First-principles data

| crystal | theory | remark | standard deviation across samples of the long-range diffusion barrier starting from the lowest-energy site, charge +1 [eV] |
|---|---|---|---|
| H interstitial in an amorphous In-Ga mixed oxide (In:Ga = 1:5 by moles of metal) | DD-PBE0 | a learned potential made the glass; the activation energy is too high, to judge by measurements | 0.12 |